Calculated properties

Q: What does DFT (r2SCAN) give for Mg$_{4}$Pb$_{4}$TeS$_{3}$Se$_{4}$ (P1)?
A: The CBM effective mass is 0.43 m₀.

Q: What does DFT (r2SCAN) give for a neutral vacancy on the Y sublattice (V$_\text{Y}$) in YSc$_{4}$AlN$_{6}$ (P3m1) (48-atom cell) (remark: doubtful: the moment doesn't fit the electron count, so bands are partly filled on this k-mesh)?
A: The net spin magnetic moment per cell is 1.864 Bohr magnetons and the highest spin moment of any atom is 0.231 Bohr magnetons.

Task: estimate the hybrid DFT (HSE06) result for Hf$_{5}$Ti$_{3}$C$_{2}$N$_{4}$ (P1).
Answer: calculated bandgap 0.00 eV

Task: estimate the optB88-vdW result for Zr$_{6}$MnSn$_{2}$ (P$\bar{6}$2m).
Answer: calculated bandgap 0.00 eV

Task: estimate the DFT (r2SCAN) result for a neutral Mg-on-Al antisite in NaMg2AlS4 (I-42m) (64-atom cell).
Answer: net spin magnetic moment per cell 1 Bohr magnetons and highest spin moment of any atom 0.137 Bohr magnetons

Q: What does SOGGA give for the (100) surface of Hg4ZnS5 (I-4m2) (6.1 Å film) (remark: doubtful: it includes the strain energy of another functional's geometry)?
A: The surface energy γ is 0.32 J m-2.

Task: estimate the HSEsol result for the (11-20) surface of MgYAu2Zn2 (P-3m1) (6.7 Å film).
Answer: calculated bandgap 0.00 eV

Task: estimate the hybrid DFT (HSE06) result for a neutral Pt vacancy (next to 7 Ag and 5 Pt) in Pt5Ag6 (Cm) (33-atom cell).
Answer: D(E) averaged from about 0.4 eV below to about 0.4 eV above E$_{F}$ 0.383 states/eV per atom

Task: estimate the DFT-PBEsol result for a Mo-for-Ti substitution (Mo$_\text{Ti}$) in Ti$_{2}$Ru (I4/mmm) (1 in 18).
Answer: substitution energy 0.28 eV

Q: What does DFT (r2SCAN) give for a F-for-O substitution (F$_\text{O}$) (4-fold site) in KLaTi$_{2}$O$_{6}$ (C2/m) (1 in 18)?
A: The length of lattice vector a is 11.42 Å, the unit-cell edge length b is 5.449 Å, the c-axis lattice parameter is 5.885 Å, the mean dopant–neighbour distance over the 2 closest atoms is 2.172 Å and the change in average atomic volume is 0.723 %.

Task: estimate the SOGGA11 result for Se substituting for Sb in Ga4NP2Sb (Pmm2) (1 in 4).
Answer: substitution energy -0.97 eV

Q: What does hybrid DFT (HSE06) give for the (110) surface of Zn3Al (P4/mmm) (7.8 Å film) (remark: doubtful)?
A: The work function is 4.46 eV.

Task: estimate the hybrid DFT (HSE06) result for ZrPt3Al2 (P63/mmc).
Answer: D(E) averaged from about 0.4 eV below to about 0.4 eV above E$_{F}$ 0.313 states/eV per atom

Q: What does DFT-PBEsol give for an Ag-for-Ni substitution (Ag$_\text{Ni}$) in TaNi (P6$_{3}$/mmc) (1 in 18)?
A: The D(E) averaged from about 0.4 eV below to about 0.4 eV above E$_{F}$ is 1.067 states/eV per atom.

Task: estimate the DFT (r2SCAN) result for the (100) surface of Cd2Zn3S2Se3 (Imm2) (6.0 Å film).
Answer: surface energy γ 0.45 J m-2

Task: estimate the DFT (r2SCAN) result for a (10$\bar{1}$0) surface slab of Ta$_{2}$Co$_{3}$Sn (about 13 Å thick (on the ordered crystal's own axes), with Ni for the outermost Co).
Answer: work function 4.52 eV

Task: estimate the HISS+SOC result for the (010) surface plane of RbNa$_{2}$AuO$_{2}$ (Pnnm) (10.1 Å film).
Answer: calculated bandgap 2.84 eV

Task: estimate the DFT-PBEsol result for a neutral Ru antisite on the Si site (Ru$_\text{Si}$) (11-fold site) in Ru$_{2}$Ni$_{5}$Ge$_{2}$Si$_{2}$ (P3m1) (33-atom cell).
Answer: D(E) averaged from about 0.4 eV below to about 0.4 eV above E$_{F}$ 0.696 states/eV per atom

Q: What does DFT-PBEsol give for the (010) surface plane of Ag$_{2}$S$_{3}$ (Fdd2) (12.3 Å film)?
A: The ionization potential (IP) is 5.32 eV.

Task: estimate the DFT (r2SCAN) result for a neutral Ni-on-Sn antisite (6-fold site) in Ni3Sn4 (R-3m) (28-atom cell, Sn-rich).
Answer: defect formation energy 2.59 eV

Task: estimate the hybrid DFT (HSE06) result for the (100) surface plane of Rb$_{2}$CaBr$_{4}$ (C2/m) (12.2 Å film).
Answer: mean nearest-neighbor separation 3.064 Å, film thickness t from the outermost nuclear positions 10.33 Å and smallest interatomic separation 2.882 Å

Q: What does RPA@r²SCAN give for Cs2CoSeSF (P3m1)?
A: The excess enthalpy over a mechanical mixture of P$\bar{3}$m1 Cs$_{2}$CoS$_{2}$F and P$\bar{3}$m1 Cs$_{2}$CoSe$_{2}$F is -0.717 meV atom⁻¹.

Q: What does DFT (r2SCAN) give for LaY$_{5}$N$_{6}$ (C2/m)?
A: The length of lattice vector a is 6.088 Å, the unit-cell edge length b is 10.54 Å, the c-axis lattice parameter is 6.080 Å, the crystallographic density D$_{x}$ is 6.024 g/cm^3, the mean nearest-neighbor separation is 2.429 Å and the lattice parameter β (conventional cell) is 109.5 °.

Q: What does DFT-PBEsol give for the (10-11) surface of Pt7Ag6 (R-3m) (13.5 Å film)?
A: The D(E) averaged from about 0.2 eV below to about 0.2 eV above E$_{F}$ is 0.581 states/eV per atom.